Calculated properties

formula  case  method  remark  result
F-covered amorphous SiO₂ (4.1 F atoms/nm²)  etch step (*O)2SiF2 + Cl(g) → (*O)SiClF2 + *O• (Cl• breaking the Si-O back bond, from the Si side), initial Si site coordination: 2 F at 1.56/1.58 Å + 2 O at 1.60/1.61 Å, A_cell = 1.45 nm²  transition-state theory on RPBE//r2SCAN+rVV10  r2SCAN+rVV10 missed its lab check on barriers; a lower path may exist; one patch of a glass that a learned potential made; one site of one small amorphous model; semilocal DFT tends to lower or remove radicals' barriers; the surface is metastable, as it has a lower form; without the halogen atom's spin-orbit coupling  log10 of the rate of crossing the barrier in s⁻¹ (from the gas at 1 Torr, per free site, 25 °C) -20.6; log10 of the rate of crossing the barrier in s⁻¹ (from the gas at 1 Torr, per free site, 250 °C) -9.9; log10 of the rate of crossing the barrier in s⁻¹ (from the gas at 1 Torr, per free site, 600 °C) -4.1
Ge(110) surface covered with adsorbed hydrogen  reaction SiH3CH3(g) + H* → SiH2CH3* + H2(g) (exchange with a surface group; the two bonds swap partners) at a surface Ge atom, 1.36 nm² supercell  transition-state theory on HSE06-D3(BJ)//r2SCAN+rVV10  not checked against measurements  log10 of the rate of crossing the barrier in s⁻¹ (from the gas at 1 Torr, per free site, 300 °C) -14.9; log10 of the rate of crossing the barrier in s⁻¹ (from the gas at 1 Torr, per free site, 400 °C) -12.3; log10 of the rate of crossing the barrier in s⁻¹ (from the gas at 1 Torr, per free site, 500 °C) -10.3; log10 of the rate constant of crossing the barrier in s⁻¹ (from the adsorbed state, 300 °C) -7.1; log10 of the rate constant of crossing the barrier in s⁻¹ (from the adsorbed state, 400 °C) -4.2; log10 of the rate constant of crossing the barrier in s⁻¹ (from the adsorbed state, 500 °C) -2.1